First-principles data

ωB97X-D3(BJ) run on reactant complex of the gas-phase protolysis WHCp2(OH) + H2O → WCp2(OH)2 + H2, multiplicity = 1 finished: r_W–H (bond cleaved in the reaction) = 1.70 angstrom, MBO(W–H) for the bond broken during the reaction = 0.90, r_H–O (bond cleaved in the reaction) = 0.99 angstrom, MBO(H–O) for the bond broken during the reaction = 0.96, separation of the tungsten and oxygen atoms between which the reaction forms a bond = 3.88 angstrom, W–O Mayer BO (bond made in the reaction) = 0.03
ωB97X-D3(BJ) run on transition state of the gas-phase protolysis WH2Cp2 + (CH3)3CNH2 → WH((CH3)3CNH)Cp2 + H2, on the singlet surface finished: interatomic distance R(W-H) of the cleaving bond = 2.49 angstrom, Mayer bond order for the W-H bond being cleaved = 0.72, interatomic distance R(H-N) of the cleaving bond = 1.06 angstrom, Mayer bond order for the H-N bond being cleaved = 0.78, d(W–N) of the forming bond = 2.23 angstrom, forming-bond W-N Mayer BO = 0.45